Computed values

r2SCAN meta-GGA run on NpAcSr2N4 (P2/m) finished: net magnetic moment μ = 0.00 μ_B/atom
r2SCAN+rVV10 run on In3IBr2 (I4/mmm) finished: effective mass of holes in the a–b plane = 0.20 m_0, hole mass parallel to the c-axis = 0.87 m_0
r2SCAN meta-GGA run on Zr6PdN4 (Cmcm) finished: V/N = 14.4 Å^3/atom
r2SCAN+rVV10 run on Bi3Rh (Pnma) finished: shortest Rh–Bi distance = 2.76 Å